r2SCAN+rVV10 predicts that K₂SiAs₂ (space group Ibam) has a magnetic moment of 0.0 μB per atom.
PBE gives CuZn alloyed with 1.5% Be occupying Zn sites an antiphase boundary energy on the glide plane of 121 mJ/m², an antiphase boundary energy on the cross-slip plane of 60 mJ/m² and a change of the lattice constant by the solute of -0.214 %.